Computed values

GGA-PBEsol gives the band of the rock of GeH3 bonded to Sn (2 modes per cell) at the reacting site after the step Ge2H6(g) → GeH3* + GeH3* (at the two atoms of one dimer (bare Si and bare Sn)) on (001) face of silicon (2×1 structure, rest of the surface covered with H) (2.4 nm² supercell) (remark: not checked against measurements; the product may have lower forms) an absolute IR intensity A per cell (E-field perpendicular to the surface) of 0.2 km/mol.

GGA-PBEsol gives the band of the rock of CH3 bonded to Hf (the lower in wavenumber of 2 such; one mode per cell) at the reacting site after the step O-H* + Hf(MeCp)2Me(OMe) → O-Hf(MeCp)2Me* + MeOH on OH-terminated α-cristobalite SiO₂(101) with 4.9 single Si-OH groups per nm² (1.6 nm² supercell) (remark: not checked against measurements; the product may have lower forms; rough, from few k-points) an I_IR per cell (in-plane, x + y) of 3.2 km/mol.